According to RPBE//r2SCAN+rVV10, a neutral In atom on Si's site in clean Si(001)-2×1, strained by +3.0% in its plane (2.51 nm² cell) (remark: r2SCAN+rVV10 missed its lab check; a bare dimer is flat rather than buckled in some state; a structure isn't fully relaxed; on this stretched face a flat dimer may be lower; the reference has a trapped carrier, so it depends on that one's depth) has a ΔE(9→top), negative when favorable of -1.70 eV, a ΔE(9→3) between dimer rows, negative when favorable of -0.66 eV and an E_seg, 9th → 6th layer (negative if favorable) of -0.11 eV.
According to r2SCAN+rVV10, a neutral Te atom on Si's site in H-terminated Si(001)-(2×1) under +1.5% in-plane strain (surface cell area 2.44 nm²) (remark: this method missed its lab check) has a ΔE(9→top), negative when favorable of -0.74 eV, an E_seg, 9th → 2nd layer (negative if favorable) of -0.40 eV, a ΔE(9→3) between dimer rows, negative when favorable of -0.07 eV, a ΔE_seg (L9 → L4, trough site between dimer rows), <0 favourable of -0.07 eV, a segregation energy from the ninth to the fourth atomic layer (under a dimer row), negative if favourable of 0.18 eV and an E_seg, 9th → 6th layer (negative if favorable) of 0.00 eV.
According to RPBE//r2SCAN+rVV10, a neutral As atom on C's site in clean diamond(001)-2×1 (1.01 nm² cell) (remark: r2SCAN+rVV10 missed its lab check; a carrier lies partly on the slab's underside; includes a rearrangement of the surface; its electronic state is in doubt; the reference's carrier lies at the surface, so it depends on that one's depth) has a ΔE(9→top), negative when favorable of -8.67 eV and a layer-9-to-layer-3 segregation energy, beneath-dimer-row position, negative values favour segregation of -1.36 eV.